formula  symmetry  system  method  remark  result
V₂MoS₈  Cmm2  under 0.5 GPa  r2SCAN+D3(BJ)  -  longest distance from S to its first shell of neighbours 2.380 Å; change in volume -2.305 %
CdO  Fm-3m  -2% biaxial strain in the (001) plane  rev-vdW-DF2  -  density of states within about 0.2 eV of the Fermi level 0.144 states/eV per atom; energy relative to the unstrained cell 7.614 meV/atom; mean in-plane stress, positive in tension -4.717 GPa
MoPt₂  Immm  (010)-plane biaxial strain: +1%  LDA  -  density of states within about 0.2 eV of the Fermi level 0.618 states/eV per atom; mean Fermi velocity 5.226 10⁵ m/s
Sn₄SSe₂Te  P4/mmm  keeping the Ge₄SSe₂Te lattice  HISS  -  calculated band gap 0.00 eV
Ti2Ga  Cmcm  +3% shear strain between [001] and [100]  mBEEF  -  calculated band gap 0.00 eV
TlCdSbBr₆  P312  -  PBEsol  without LO-TO splitting  top optical phonon 167 cm⁻¹
PtCu₅  P2/m  -  PBEsol  -  lowest optical phonon at the zone centre (negative if imaginary) 76.84 cm⁻¹
Zr₃NbAl₂C₂  P3m1  (0001)-plane biaxial strain: +1%  PET-OMat-S (machine-learned potential)  -  energy relative to the unstrained cell 2.938 meV/atom; mean in-plane stress, positive in tension 2.788 GPa
Ti₂Co₈Zn₃InGa₂  I4/mmm  keeping the Ti₂Rh₈Zn₃InGa₂ lattice  LDA  -  density of states within about 0.4 eV of the Fermi level 0.778 states/eV per atom
LiCdInTe₂Se  Cm  -  r2SCAN  -  volume 31.5 Å³ per atom
Sc₃Pd₂Al₄  P6̄  keeping the Sc₃Pd₂In₄ lattice  PET-OMAD-S (machine-learned potential)  -  shear modulus (Hill average) 34.47 GPa; Young's modulus (Hill average) 85.48 GPa; elastic constant C11 99.90 GPa; elastic constant C12 26.08 GPa; elastic constant C13 44.44 GPa; elastic constant C33 66.21 GPa
C₃NH₅I  -  isolated sheet, keeping the C₃NH₅Br lattice  PBEsol  -  calculated band gap 3.60 eV
Mn₂CrGeS₆  R3  uniaxial [0001] strain of +1.5%  r2SCAN  -  net moment 1.00 μB per atom
LuCrO4  C2/c  -  PBEsol  doubtful: it relaxed to a cell whose proportions differ from the given one's by over 8%  density of states within about 0.4 eV of the Fermi level 0.340 states/eV per atom; spin polarisation near the Fermi level 95.62 %; largest spin moment on one atom 0.931 μB
V₂TaNbO₈  Cmm2  without spin polarization  r2SCAN  -  lattice constant a 6.641 Å; lattice constant b 6.622 Å; lattice constant c 5.862 Å; density 6.489 g/cm³; mean distance to the nearest neighbour 1.933 Å
GdAu2Mg  Fm-3m  -  r2SCAN  -  elastic constant C12 73.81 GPa; elastic constant C44 2.73 GPa; largest spin moment on one atom 7.137 μB; Poisson's ratio (Hill average) 0.459; longitudinal speed of sound in a polycrystal 2.941 km/s; transverse speed of sound in a polycrystal 0.806 km/s